Calculations on monoclinic Mg5SiP2 in No. 5 with r2SCAN+rVV10 yield a crystallographic density Dx of 2.04 g/cm^3, an E_compound − E_competing phases of 33 meV/atom and an E_coh of 3.17 eV/atom.
Calculations on hexagonal aluminum niobium nitride AlNbN2 in No. 194 with r2SCAN yield a bulk modulus K of 307 GPa.
With r2SCAN, we obtain for monoclinic tungsten cobalt iridium boride WCo5Ir2B2 in No. 12 a bulk modulus K of 267 GPa.
With r2SCAN, we obtain for tetragonal Ca2SnPF3 in No. 129 a V/N of 18 Å³ per atom.